DFT results

formula & space group & system & theory & remark & E$_{b}$ (positive if bound) [eV] \\
\hline
Cu & Fm$\bar{3}$m & P_Cu–S_Cu defect pair, 108-site supercell, 4.44 Å apart, on lattice sites 4.37 Å apart, sharing 2 host neighbours & r2SCAN & this method missed its lab check on indium's pairs in Cu and Ag & -0.069 \\